DFT (PBE) predicts that WTi in Imma, No. 74 (same cell size and shape as WMo) has an average nearest-neighbor distance of 2.689 Å and a Ti-site bond length averaged over the 8 nearest neighbours of 2.779 Å. DFT (PBEsol) predicts that Ni2InSb in Pmn21, No. 31 (applied [001]–[010] shear of +3.6%) has an average nearest-neighbor distance of 2.558 Å, a min. In–1NN distance of 2.618 Å and a maximum first-shell In–neighbour separation r_max of 2.873 Å. DFT (PBEsol) gives MgGaTe2I in P2/m (on the lattice of MgInTe2I) an average nearest-neighbor distance of 2.837 Å and a Ga-site bond length averaged over the 4 nearest neighbours of 2.775 Å. DFT (PBEsol) predicts that Y2Sc2InN5 in R3m, No. 160 (-2.25% strain along the [0001] axis, no transverse cell relaxation) has an average nearest-neighbor distance of 2.297 Å, a min. Y–1NN distance of 2.341 Å and a maximum first-shell Y–neighbour separation r_max of 2.382 Å. DFT (PBEsol) predicts that ordered PdGe0.5Si0.5 in Pmc21, No. 26 (applied [001]–[100] shear of +5.4%) has an average nearest-neighbor distance of 2.440 Å, a min. Pd–1NN distance of 2.417 Å and a maximum first-shell Pd–neighbour separation r_max of 2.924 Å. DFT (PBEsol) gives ScInO3 in R3c, No. 161 (biaxially strained by +2% in the (0001) plane, cell otherwise fixed) an average nearest-neighbor distance of 2.103 Å, a min. O–1NN distance of 2.089 Å and a maximum first-shell O–neighbour separation r_max of 2.296 Å. r2SCAN meta-GGA predicts that Hf5ZrN6 in P2/m, No. 10 (biaxially strained by +2% in the (001) plane, cell otherwise fixed) has an average nearest-neighbor distance of 2.271 Å, a min. Zr–1NN distance of 2.341 Å and a maximum first-shell Zr–neighbour separation r_max of 2.347 Å. DFT (PBEsol) predicts that ReFe2Si in Fm-3m, No. 225 (same cell size and shape as MnFe2Si) has an average nearest-neighbor distance of 2.391 Å and a Re-site bond length averaged over the 8 nearest neighbours of 2.391 Å. DFT (PBE) gives an atomically thin sheet of manganese phosphorus trisulfide (-0.75% equibiaxial in-plane strain) an average nearest-neighbor distance of 2.161 Å, a vertical distance between the top and bottom atoms of 3.267 Å, a min. S–1NN distance of 2.049 Å and a maximum first-shell S–neighbour separation r_max of 2.049 Å. PBE+D3(BJ) predicts that SnCdO2 in P21/m, No. 11 (same cell size and shape as SnZnO2) has an average nearest-neighbor distance of 2.080 Å and a Cd-site bond length averaged over the 4 nearest neighbours of 2.236 Å. DFT (PBEsol) gives MgGa2GeN4 in I-4, No. 82 (biaxially strained by +1.5% in the (001) plane, cell otherwise fixed) an average nearest-neighbor distance of 1.938 Å, a min. Ge–1NN distance of 1.897 Å and a maximum first-shell Ge–neighbour separation r_max of 1.897 Å. DFT (PBE) predicts that MgZn5O6 in Cm, No. 8 (biaxially strained by -2.25% in the (001) plane, cell otherwise fixed) has an average nearest-neighbor distance of 1.966 Å, a min. O–1NN distance of 1.948 Å and a maximum first-shell O–neighbour separation r_max of 1.989 Å. r2SCAN meta-GGA gives MnFePd3Ni3 in Pmmm, No. 47 (+2.4% strain along the [010] axis, no transverse cell relaxation) an average nearest-neighbor distance of 2.566 Å, a min. Mn–1NN distance of 2.656 Å and a maximum first-shell Mn–neighbour separation r_max of 2.785 Å. r2SCAN meta-GGA gives AgAuCuSn in P3m1, No. 156 (biaxially strained by -3% in the (0001) plane, cell otherwise fixed) an average nearest-neighbor distance of 2.561 Å, a min. Ag–1NN distance of 2.590 Å and a maximum first-shell Ag–neighbour separation r_max of 2.785 Å. PBE+D3(BJ) predicts that ordered In0.25Ga0.75Se in P3m1, No. 156 (+2.4% strain along the [11-20] axis, no transverse cell relaxation) has an average nearest-neighbor distance of 2.518 Å, a min. Ga–1NN distance of 2.452 Å and a maximum first-shell Ga–neighbour separation r_max of 2.625 Å. PBE+D3(BJ) gives ordered SnS1.5Se0.5 in Cm, No. 8 (biaxially strained by +1.5% in the (100) plane, cell otherwise fixed) an average nearest-neighbor distance of 2.622 Å, a min. Se–1NN distance of 2.711 Å and a maximum first-shell Se–neighbour separation r_max of 2.714 Å. DFT (PBEsol) gives rock salt hafnium nitride in Fm-3m, No. 225 (remark: doubtful) an average nearest-neighbor distance of 2.245 Å. DFT (PBE) gives orthorhombic calcium hydride (applied [001]–[100] shear of +4.5%) an average nearest-neighbor distance of 2.286 Å, a min. Ca–1NN distance of 2.222 Å and a maximum first-shell Ca–neighbour separation r_max of 2.667 Å. DFT (PBEsol) predicts that an atomically thin sheet of NaGaTe2 has an average nearest-neighbor distance of 2.891 Å, a vertical distance between the top and bottom atoms of 7.152 Å, a lattice constant a of 3.517 Å and a Na-site bond length averaged over the 4 nearest neighbours of 3.060 Å. DFT (PBEsol) gives sarcopside-type Ni3P2O8 (+3% strain along the [010] axis, no transverse cell relaxation) an average nearest-neighbor distance of 1.666 Å, a min. Ni–1NN distance of 1.999 Å and a maximum first-shell Ni–neighbour separation r_max of 2.177 Å. DFT (PBE) predicts that indium gallium zinc oxide in Imma, No. 74 (same cell size and shape as CdInGaO4) has an average nearest-neighbor distance of 2.099 Å and a Zn-site bond length averaged over the 4 nearest neighbours of 2.131 Å. PBE+D3(BJ) gives ordered SnS0.25Se1.75 in Pm, No. 6 (same cell size and shape as Mo4SSe7) an average nearest-neighbor distance of 2.580 Å and a Sn-site bond length averaged over the 6 nearest neighbours of 2.843 Å. DFT (PBEsol) predicts that an atomically thin sheet of HfMo2Se5Te has an average nearest-neighbor distance of 2.563 Å, a vertical distance between the top and bottom atoms of 3.564 Å, a lattice constant a of 3.395 Å, a b-axis length of 18.23 Å and a Mo-site bond length averaged over the 6 nearest neighbours of 2.603 Å. DFT (PBEsol) gives Ag2BiSbS4 in C2/m, No. 12 (same cell size and shape as Ag2BiAsS4) an average nearest-neighbor distance of 2.673 Å and a Sb-site bond length averaged over the 6 nearest neighbours of 2.724 Å.